Task: estimate the vdW-DF-cx result for yttrium vanadium oxide (YVO4) (I4_1/amd) (+4.5% shear strain between [001] and [100]).
Answer: lowest Γ-point phonon frequency excluding acoustic modes (imaginary reported as negative) 70.95 cm-1